First-principles data

Compound; Space group; Method; Volume [Å³/atom]
K2HfBr6; Fm-3m; r2SCAN+rVV10; 31.9